Computed values

When an In atom (bonded to 4 O; 3.89 Å from the defect) at an O vacancy (charge +2; the missing O was bonded to 2 In and 1 Ga; nearest metals In at 2.2 Å, Ga at 2.5 Å, Zn at 3.2 Å, Zn at 3.3 Å and In at 3.3 Å) in amorphous indium gallium zinc oxide with an atomic ratio of In:Ga:Zn = 5:1:6 is calculated with DFT-r2SCAN (remark: not checked against measurements; a learned potential made the glass; includes a lasting rearrangement of the glass; without the cell's charged background, about 0.2 eV higher per unit of positive charge; with the core hole its sign may differ), the initial-state In 1s binding-energy shift (relative to its element's mean in the defect-free film) is 0.46 eV and the initial-state In 1s binding-energy shift (relative to the same atom without the defect) is -0.12 eV.
We ran DFT-r2SCAN on an In atom (bonded to 6 O; 3.85 Å from the defect) at an O vacancy (charge +2; the missing O was bonded to 3 In and 1 Zn; nearest metals In at 2.2 Å, Zn at 2.3 Å, In at 2.4 Å, In at 2.6 Å and Ga at 3.1 Å) in InGaZnO4 (amorphous) (remark: not checked against measurements; a learned potential made the glass; without the cell's charged background, about 0.2 eV higher per unit of positive charge; with the core hole its sign may differ) and found that its initial-state In 1s binding-energy shift (relative to its element's mean in the defect-free film) is 0.49 eV and its initial-state In 1s binding-energy shift (relative to the same atom without the defect) is 0.47 eV.
When an In atom (bonded to 5 O; 3.71 Å from the defect) at an O vacancy (charge +2; the missing O was bonded to 2 In and 1 Ga; nearest metals In at 2.2 Å, In at 2.4 Å, Ga at 2.8 Å, Ga at 3.1 Å and Ga at 3.4 Å) in amorphous In-Ga mixed oxide with a molar In-to-Ga ratio of 1:1 is calculated with DFT-r2SCAN (remark: not checked against measurements; a learned potential made the glass; includes a lasting rearrangement of the glass; without the cell's charged background, about 0.2 eV higher per unit of positive charge; with the core hole its sign may differ), the initial-state In 1s binding-energy shift (relative to its element's mean in the defect-free film) is 0.48 eV and the initial-state In 1s binding-energy shift (relative to the same atom without the defect) is 0.39 eV.
We ran DFT-r2SCAN on an In atom (bonded to 6 O; to 5 O without the defect; 3.16 Å from the defect) at interstitial H (charge -1; as H on metal; nearest metals In at 1.8 Å, Ga at 2.4 Å, In at 2.6 Å, In at 3.2 Å and Zn at 3.4 Å) in amorphous indium gallium zinc oxide with an atomic ratio of In:Ga:Zn = 2:1:1 (remark: not checked against measurements; a learned potential made the glass; usually not the lowest form at this charge; includes a lasting rearrangement of the glass; without the cell's charged background, about 0.2 eV higher per unit of positive charge; with the core hole its sign may differ) and found that its initial-state In 1s binding-energy shift (relative to its element's mean in the defect-free film) is 0.39 eV and its initial-state In 1s binding-energy shift (relative to the same atom without the defect) is 0.10 eV.
When an In atom (bonded to 6 O; 3.67 Å from the defect) at interstitial H (charge -1; as a hydroxyl; nearest metals In at 2.2 Å, In at 2.4 Å, In at 2.5 Å, In at 3.0 Å and In at 3.4 Å) in In2O3 (amorphous) is calculated with DFT-r2SCAN (remark: not checked against measurements; a learned potential made the glass; it may ionize in a larger cell; metals trap two of the electrons, and in HSE06 such forms are almost never as stable as charge +1; without the cell's charged background, about 0.2 eV higher per unit of positive charge; with the core hole its sign may differ), the initial-state In 1s binding-energy shift (relative to its element's mean in the defect-free film) is -0.24 eV and the initial-state In 1s binding-energy shift (relative to the same atom without the defect) is -0.27 eV.
We ran DFT-r2SCAN on an In atom (bonded to 6 O; to 5 O without the defect; 2.72 Å from the defect) at interstitial H (charge +1; as a hydroxyl; nearest metals In at 2.7 Å, In at 2.7 Å, In at 2.8 Å, In at 3.0 Å and In at 3.1 Å) in amorphous indium gallium zinc oxide with an atomic ratio of In:Ga:Zn = 4:1:1 (remark: not checked against measurements; a learned potential made the glass; the structure isn't a minimum in HSE06; includes a lasting rearrangement of the glass; without the cell's charged background, about 0.2 eV higher per unit of positive charge; with the core hole its sign may differ) and found that its initial-state In 1s binding-energy shift (relative to its element's mean in the defect-free film) is -0.56 eV and its initial-state In 1s binding-energy shift (relative to the same atom without the defect) is -0.14 eV.
When an In atom (bonded to 6 O; 3.36 Å from the defect) at interstitial H (charge -1; as H on metal; nearest metals In at 1.8 Å, In at 2.2 Å, Ga at 2.6 Å, In at 2.8 Å and In at 3.4 Å) in amorphous indium gallium zinc oxide with an atomic ratio of In:Ga:Zn = 3:1:1 is calculated with DFT-r2SCAN (remark: not checked against measurements; a learned potential made the glass; usually not the lowest form at this charge; includes a lasting rearrangement of the glass; without the cell's charged background, about 0.2 eV higher per unit of positive charge; with the core hole its sign may differ), the initial-state In 1s binding-energy shift (relative to its element's mean in the defect-free film) is 0.41 eV and the initial-state In 1s binding-energy shift (relative to the same atom without the defect) is 0.11 eV.
We ran DFT-r2SCAN on an In atom (neighbours O at 2.15, 2.16, 2.18, 2.22 and 2.61 Å; H at 1.90 Å; nearest metal In at 3.06 Å; 1.9 Å from the defect) at an O vacancy holding one H (charge +1; as H on metal; the missing O was bonded to 3 In; nearest metals In at 2.1 Å, In at 2.3 Å, In at 2.4 Å, In at 2.9 Å and Zn at 3.2 Å) in amorphous indium gallium zinc oxide with an atomic ratio of In:Ga:Zn = 10:1:1 (remark: not checked against measurements; a learned potential made the glass; without the cell's charged background, about 0.2 eV higher per unit of positive charge; with the core hole its sign may differ) and found that its initial-state In 1s binding-energy shift (relative to its element's mean in the defect-free film) is 0.78 eV and its initial-state In 1s binding-energy shift (relative to the same atom without the defect) is 0.40 eV.
We ran DFT-r2SCAN on an In atom (bonded to 6 O; 3.67 Å from the defect) at an O vacancy holding one H (charge -1; as H on metal; the missing O was bonded to 3 In and 1 Ga; nearest metals Ga at 1.3 Å, In at 1.7 Å, In at 2.6 Å, In at 2.6 Å and In at 3.7 Å) in amorphous In-Ga mixed oxide with a molar In-to-Ga ratio of 3:1 (remark: not checked against measurements; a learned potential made the glass; metals trap two of the electrons, and in HSE06 such forms are almost never as stable as charge +1; without the cell's charged background, about 0.2 eV higher per unit of positive charge; with the core hole its sign may differ) and found that its initial-state In 1s binding-energy shift (relative to its element's mean in the defect-free film) is -0.26 eV and its initial-state In 1s binding-energy shift (relative to the same atom without the defect) is 0.07 eV.
We ran DFT-r2SCAN on an In atom (bonded to 6 O; 3.53 Å from the defect) at interstitial H (charge +1; as a hydroxyl; nearest metals Zn at 2.4 Å, In at 2.4 Å, In at 2.7 Å, In at 2.8 Å and In at 3.0 Å) in amorphous In-Ga-Zn oxide (In:Ga:Zn = 4:2:3) (remark: not checked against measurements; a learned potential made the glass; without the cell's charged background, about 0.2 eV higher per unit of positive charge; with the core hole its sign may differ) and found that its initial-state In 1s binding-energy shift (relative to its element's mean in the defect-free film) is -0.10 eV and its initial-state In 1s binding-energy shift (relative to the same atom without the defect) is 0.10 eV.
We ran DFT-r2SCAN on an In atom (bonded to 6 O; 3.65 Å from the defect) at interstitial H (charge -1; as a hydroxyl; nearest metals Zn at 2.3 Å, Zn at 2.5 Å, Zn at 2.6 Å, In at 2.7 Å and Zn at 3.0 Å) in amorphous In-Zn mixed oxide with a molar In-to-Zn ratio of 1:3 (remark: not checked against measurements; a learned potential made the glass; it may ionize in a larger cell; metals trap two of the electrons, and in HSE06 such forms are almost never as stable as charge +1; without the cell's charged background, about 0.2 eV higher per unit of positive charge; with the core hole its sign may differ) and found that its initial-state In 1s binding-energy shift (relative to its element's mean in the defect-free film) is 0.00 eV and its initial-state In 1s binding-energy shift (relative to the same atom without the defect) is 0.06 eV.
We ran DFT-r2SCAN on an In atom (bonded to 5 O; 3.29 Å from the defect) at interstitial H (charge +1; as a hydroxyl; nearest metals Zn at 2.5 Å, Zn at 2.7 Å, Ga at 2.8 Å, In at 2.8 Å and In at 2.9 Å) in amorphous indium gallium zinc oxide with an atomic ratio of In:Ga:Zn = 2:2:1 (remark: not checked against measurements; a learned potential made the glass; without the cell's charged background, about 0.2 eV higher per unit of positive charge; with the core hole its sign may differ) and found that its initial-state In 1s binding-energy shift (relative to its element's mean in the defect-free film) is 0.22 eV and its initial-state In 1s binding-energy shift (relative to the same atom without the defect) is 0.12 eV.